Simulation summary

Ti4N5 in C2/m
functional: HSE06 hybrid DFT
ΔE_f: -1.65 eV per atom

CuAgSO4 in I-4
functional: rVV10
ΔE_f: -0.90 eV per atom

ZrTaTi2V2Ru2 in P-4m2
functional: optB88-vdW
remark: doubtful: it includes the strain energy of another functional's geometry
ΔE_f: -0.26 eV per atom

Zn2Be2TeS3 in Cm
functional: MACE-MPA-0 (machine-learned potential)
ΔE_f: -0.66 eV per atom

NbSnSi6C4Ge4 in Amm2
functional: rSCAN
remark: doubtful: it includes the strain energy of another functional's geometry
ΔE_f: 0.31 eV per atom

Al5AgMn4 in P4/mmm
functional: PET-OMat-S (machine-learned potential)
ΔE_f: -0.26 eV per atom

PbGe7SeTe7 in Cm
functional: DFT (PBEsol)
ΔE_f: -0.13 eV per atom

Ge2Sn2STe3 in P4/mmm
functional: DFT-LDA
remark: doubtful: it includes the strain energy of another functional's geometry
ΔE_f: -0.16 eV per atom

GaCuPt2 in P4/mmm
functional: DFT-LDA
ΔE_f: -0.49 eV per atom

TaTiVSnS8 in P2/m
functional: SOGGA11
remark: doubtful: it includes the strain energy of another functional's geometry
ΔE_f: -0.81 eV per atom

Pb3VN3 in Cmcm
functional: PET-OMat-S (machine-learned potential)
ΔE_f: 0.19 eV per atom

AgAu2Sc3 in P4/mmm
functional: mBEEF
ΔE_f: -0.81 eV per atom

YbTlF3 in Pm-3m
functional: MS1
ΔE_f: -3.23 eV per atom

C12H12Cl4N2Ni in P-1
functional: r2SCAN+D3(BJ)
ΔE_f: -0.25 eV per atom

Pb3HgS3Se in Pmmm
functional: HSE06 hybrid DFT
remark: doubtful: it includes the strain energy of another functional's geometry
ΔE_f: -0.39 eV per atom

In2PbO4 in Fd-3m
functional: HSE06 hybrid DFT
ΔE_f: -1.46 eV per atom

AlNaSe2 in I-42d
functional: r2SCAN meta-GGA
ΔE_f: -1.23 eV per atom

AlPd3PtNi3 in C2/c
functional: BEEF-vdW
remark: doubtful: it includes the strain energy of another functional's geometry
ΔE_f: -0.21 eV per atom

Ga8Te5Se3 in Pm, Pm order with 36% unlike pairs
functional: DFT-LDA
remark: doubtful: it includes the strain energy of another functional's geometry
ΔE_f: -0.37 eV per atom

SiCAs2 in Pmn21
functional: HSE06+D3(BJ)
remark: doubtful: it includes the strain energy of another functional's geometry
ΔE_f: 0.57 eV per atom

epsilon-SnCu3 in Pmmn
functional: DFT (PBEsol)
ΔE_f: -0.02 eV per atom
lab value: formation enthalpy = -32.8 kJ/mol, or -0.085 eV/atom (orthorhombic Cu3Ti type)

Cs2N2F in C2/m
functional: AM05
ΔE_f: -1.38 eV per atom

Mo4W2NbTa2 in C2/m
functional: PET-OMAD-S (machine-learned potential)
ΔE_f: -0.11 eV per atom

LiO in F-43m
functional: MACE-MPA-0 (machine-learned potential)
ΔE_f: -1.00 eV per atom
lab value: Li2O2 (P63/mmc): formation enthalpy = -634.3 kJ/mol (298 K)

Al8Ru2Ni3Rh3 in P4mm
functional: DFT (PBEsol)
ΔE_f: -0.85 eV per atom

Zn4Hg2SSe5 in Cm
functional: PET-MAD-S 1.6 (machine-learned potential)
ΔE_f: -0.66 eV per atom

NbRb2Cl6 in Fm-3m
functional: DFT (PBEsol)
ΔE_f: -1.68 eV per atom
lab value: formation enthalpy = -1619 kJ/mol

Mn3FeNi12 in Im-3m
functional: MACE-MPA-0 (machine-learned potential)
ΔE_f: -0.12 eV per atom

W2NbGe2Si4 in Fmm2
functional: PET-OMat-S (machine-learned potential)
ΔE_f: -0.24 eV per atom

MoTaSi2C4 in P3m1
functional: RPA@r2SCAN
ΔE_f: 0.21 eV per atom

AgCuSe in P63/mmc
functional: DFT (PBEsol)
ΔE_f: 0.02 eV per atom

BiYBa4O8 in Cmmm
functional: DFT (PBEsol)
ΔE_f: -2.59 eV per atom